N-substituted diamond (Fd-3m, N/(N+C) = 1.56%, N content 2.8×10²¹ cm⁻³), ordered doping, neutral 3m-symmetry centers, lattice parameters constrained to undoped r2SCAN values, excluding spin-orbit coupling by LAK on r2SCAN geometries (remark: not checked against measurements) -> total moment μ_tot per dopant 1 μ_B, site-projected magnetic moment of N 0.18 μ_B, magnetic moment on the atoms neighboring N 0.42 μ_B
a 6-atom Sn cluster on graphene, lowest heaped or upright form by r2SCAN+rVV10 -> min. d(Sn–Sn), intracluster 2.88 Å, distance to the nearest surface C atom 3.54 Å, Σq_Bader over the cluster atoms 0.05 e, cluster-projected net spin moment, Hirshfeld scheme 0.0 μ_B, E_adh, frozen free-cluster reference (positive = bound) 0.57 eV
aqueous-phase ligand substitution step [MoO3(C2H4NO2)(OH)]²⁻ + C2H5NO2 ⇄ [MoO3(C2H4NO2)2]²⁻ + H2O, ligand, in any protonation state: glycinate by ωB97M-V/SMD//B3LYP-D4 with 12 explicit outer waters (remark: not checked against measurements, and ωB97M-V/SMD's mean absolute error on binding constants is 1.8 log units) -> base-10 logarithm of the equilibrium constant at 25 °C 6.2, standard Gibbs free energy of reaction at 25 °C -35.6 kJ mol⁻¹
Ru (Fm-3m), arsenic on a ruthenium site at a coherent twin boundary (CTB) on (111) by RPBE on r2SCAN geometries (remark: not checked against measurements; the reference site may not be converged) -> E_seg at the site nearest the fault plane, negative for binding 0.203 eV, minimum segregation energy among sites near the fault, negative if attractive -0.006 eV
aqueous cleavage of the Si-Si bond of Si(OH)-Si across the dimer of a nine-atom cage cut from Si(100) and capped with H (a cluster model of silicon) by F⁻, associative attack at 1 molar etchant, with 3 more water molecules included explicitly by LC-ωPBE-D3(BJ)/SMD//B3LYP-D4 (remark: this method missed its lab check; the change with temperature is unreliable) -> per-bond log10 TST rate (rate in s⁻¹) for 1 M etchant at T = 80 °C -0.5
the gas-phase dissociative electron attachment e⁻ + nPrCOOH → CH2C(O)OH⁻ + C2H5, parent molecule: butyric acid by B2GP-PLYP-D3(BJ)//ωB97X-D3(BJ) (remark: not checked against measurements) -> 0 K thermochemical threshold energy 1.81 eV
gaseous CHBrI2, name: bromodiiodomethane by binary-encounter-Bethe (BEB) theory on Hartree-Fock orbitals with an ωB97M-V threshold (remark: not checked against measurements) -> peak total electron-impact ionisation cross-section 16.2 Å², electron energy at the peak of the ionisation cross section 58 eV
ZrO2:Ti (Pca2₁, Ti on 6.25% of cation sites), Zr30Ti2O64 SQS (one configuration), (111) film strained biaxially by +2%, collective polarization reversal with role reversal of polar and spacer layers by r2SCAN+rVV10 -> transition-state volume per cation 34.25 Å³, computed VBM–CBM gap (at the transition state) 3.65 eV
bulk SnF4 (I4/mmm), etch reaction SnF4(s) + TMEDA(g) → SnF4(TMEDA)(g) (TMEDA = tetramethylethylenediamine) by RPBE//r2SCAN+rVV10 (remark: only r2SCAN+rVV10 has a lab check's verdict) -> energy change of the overall reaction per etched atom -1.15 eV
V8N (P4_2/mnm), geometry optimized at the r²SCAN level by GGA-PBEsol -> (ρ₀λ)_a, constant mean free path 13.6 ×10⁻¹⁶ Ω m², c-axis ρ₀λ figure of merit in the constant-mean-free-path approximation 5.95 ×10⁻¹⁶ Ω m², ρ·λ (constant-MFP model, with ρ taken as 3/Tr σ) 9.52 ×10⁻¹⁶ Ω m²
gas-phase dissociative electron attachment e⁻ + Rh(MeCp)(C2H4)2 → Rh(MeCp)(C2H4)⁻ + C2H4 by B2GP-PLYP-D3(BJ)//ωB97X-D3(BJ) (remark: not checked against measurements) -> 0 K thermochemical threshold energy 0.99 eV
atomic O adsorbed on bare GaAs(110), coverage 0.74 per nm² by ωB97M-V//r2SCAN+rVV10 (remark: the same calculation in r2SCAN+rVV10 missed its lab check; a bond of the surface opens) -> E_slab+ads − E_slab − E_ads,free -4.30 eV, adsorption energy with respect to 1/2 O2(g) -1.63 eV
gaseous TiOCl⁺, singlet, cation of: chlorooxotitanium by ωB97X-D3(BJ) -> Hirshfeld charge q(Ti) 1.21 e, Hirshfeld charge q(O) -0.22 e, Hirshfeld charge q(Cl) 0.01 e
amorphous multicomponent oxide with In, Ga and Zn cations in a mole ratio of 4:1:1, O atom (bonded to 3 In at 2.03 to 2.13 Å), quenched sample no. 3, free of defects by r²SCAN (remark: such values missed their lab check; a learned potential made the glass) -> ¹⁷O quadrupole coupling constant (C_Q) 5.82 MHz, EFG asymmetry parameter η 0.73
aqueous-phase deprotonation step [MoO2(H2PO4)(OH)(H2O)2] → [MoO2(HPO4)(OH)(H2O)2]⁻ + H⁺, ligand, in any protonation state: phosphate by ωB97M-V/SMD//B3LYP-D4 with no outer waters and a literature proton hydration energy (remark: this method missed its lab check; the method's mean absolute error on like measurements is 4.1 log units) -> dissociation constant (pKa, 25 °C) -1.8, standard Gibbs free energy of reaction at 25 °C -10.5 kJ mol⁻¹
Si vacancy with added 2 H near the interface of SiO2 on 4H-SiC(11-20), 2.3 Å on the 4H-SiC side of interface 1 by HISS (remark: one site in one model; the defect moves or rebonds away from this site; not checked against measurements) -> −ΔE for the capture of 2 free H atoms, with q = -1 before and after capture 8.38 eV
amorphous In-Ga oxide (In:Ga = 1:2), O atom (bonded to 2 In and 1 Ga; 2.77 Å from the defect) at interstitial H (charge +1; as a hydroxyl; nearest metals Ga at 2.3 Å, In at 2.5 Å, In at 2.5 Å, Ga at 2.7 Å and Ga at 2.9 Å) by HSE06 on r2SCAN geometries (remark: such values missed their lab check; a learned potential made the glass) -> ¹⁷O quadrupole coupling constant (C_Q) 6.07 MHz
CH2F2 on an a-SiO2 surface with an OH density of 4.1 nm⁻², molecular adsorption, coverage 0.69 nm⁻² by ωB97M-V//r2SCAN+rVV10 (remark: the same calculation in r2SCAN+rVV10 missed its lab check; one small patch, and a learned potential made the glass; the surface is metastable, as it has a lower form) -> E_slab+ads − E_slab − E_ads,free -0.50 eV
electron-impact cracking of Cu(CO)2 gas to Cu(CO)⁺ + CO + 2e⁻ by CCSD(T)//ωB97X-D3(BJ) (remark: not checked against measurements) -> 0 K thermochemical threshold energy 7.65 eV
wurtzite ZnO with Mg on 33.3% of the cation sites, stress-free, one quasi-random Zn32Mg16O48 cell by r2SCAN+rVV10 -> volume per cation 23.43 Å³, lattice parameter ratio c/a 1.592, ū (cell-averaged internal parameter) 0.3831
HfO2, recoiling O atom, monoclinic baddeleyite structure, axes a < b < c, β = 99°, bonded to 4 Hf, 192-atom cell at 0 K, kicked along [-1 0.34 0.28], 20° from pointing at a bonded neighbour, on a line that passes 0.7 Å from the Hf atom 2.0 Å ahead by r2SCAN molecular dynamics (remark: this method missed its lab check in oxides; the pseudopotentials are a few % off in the closest collision) -> E_d (any lasting lattice damage) 28.4 eV, displacement threshold T_d for generating any Frenkel pair 28.4 eV
the gas-phase dissociative ionization e⁻ + CoCl2(py) → CoCl2⁺ + pyridine + 2 e⁻, py: pyridine by B2GP-PLYP-D3(BJ)//ωB97X-D3(BJ) (remark: not checked against measurements) -> 0 K thermochemical threshold energy 12.00 eV
A15 V3Si (Pm-3n) by rev-vdW-DF2 -> highest phonon wavenumber, LO-TO splitting not included 346 cm⁻¹, zero-point vibrational energy (ZPVE) 0.041 eV atom⁻¹, vibrational contribution to the molar entropy at 298 K, per mole of formula units 104.9 J/(mol K)
amorphous In-Zn mixed oxide with a molar In-to-Zn ratio of 1:1, Zn atom (bonded to 4 O; 4.00 Å from the defect) at an O vacancy holding one H (charge -1; as H on metal; the missing O was bonded to 4 In; nearest metals In at 1.9 Å, In at 2.1 Å, In at 2.3 Å, In at 2.6 Å and Zn at 3.1 Å) by r²SCAN (remark: such values missed their lab check; a learned potential made the glass; it may ionize in a larger cell; metals trap two of the electrons, and in HSE06 such forms are almost never as stable as charge +1) -> ⁶⁷Zn quadrupolar coupling constant C_Q 25.1 MHz, EFG asymmetry parameter η 0.55
perovskite modification of LaScO3, biaxially strained (110) film, ε = -2%, Pnma structure by r2SCAN+rVV10 (remark: not checked against measurements) -> computed VBM–CBM gap 4.49 eV
a-InGaZnO4 (low density, 5.53 g/cc), O atom (bonded to 1 Ga and 2 Zn at 1.83 to 1.94 Å), quenched sample no. 6, free of defects by r2SCAN with semicore states (remark: such values missed their lab check; a learned potential made the glass) -> ¹⁷O quadrupole coupling constant (C_Q) 4.51 MHz
CH3OH(ads) on CoSi(100) with Co/Si termination by r2SCAN+rVV10//rev-vdW-DF2 (remark: the same calculation in rev-vdW-DF2 missed its lab check; the slab's lower magnetic state isn't used) -> chemisorption or physisorption energy (negative if bound) -0.99 eV, formation energy referenced to gas-phase CH4, H2O and H2 0.28 eV
substitutional I at a top-layer Al site of the Al/Ir-terminated IrAl(110) surface, relaxed I position: off-site by BEEF-vdW on rescaled rev-vdW-DF2 geometries (remark: the same calculation in rev-vdW-DF2 missed its lab check on pure metals) -> substitution energy of I for Al (I referenced to gas-phase HI minus ½ H2, Al to solid Al) 1.16 eV, ΔE_seg (this site minus the equivalent site at 4.4 Å depth) -6.21 eV
AlCl4/γ-TiAl(110) (Al-terminated) by rev-vdW-DF2 -> net charge of the adsorbed species by Bader analysis -2.06 e, work function shift on adsorption at 1 adsorbate per 1.37 nm² 0.58 eV, top harmonic vibrational frequency of the adsorbed species 297 cm⁻¹
gas-phase ion-pair formation e⁻ + GeMe3(NCO) → GeMe3⁺ + NCO⁻ + e⁻ by B2GP-PLYP-D3(BJ)//ωB97X-D3(BJ) (remark: not checked against measurements) -> 0 K thermochemical threshold energy 7.35 eV
wurtzite GaN, selenium substitutional on nitrogen (Se_N), q = +1, defect density 1×10²⁰ cm⁻³, without phonon-carrier scattering by HSE06 (partly with r2SCAN force constants) + T-matrix and Boltzmann transport (remark: the same calculation in r2SCAN missed its lab check on dopants that give free carriers; the defect's scattering is probably a little low) -> κ_L (⊥ c, 300 K) 124 W m-1 K-1, phonon thermal conductivity parallel to the c-axis at T = 300 K 122 W m-1 K-1
amorphous multicomponent oxide with In, Ga and Zn cations in a mole ratio of 2:2:1, O atom (bonded to 1 In and 2 Ga at 1.85 to 2.05 Å), quenched sample no. 4, free of defects by LAK on r2SCAN geometries (remark: such values missed their lab check; a learned potential made the glass) -> ¹⁷O quadrupole coupling constant (C_Q) 6.51 MHz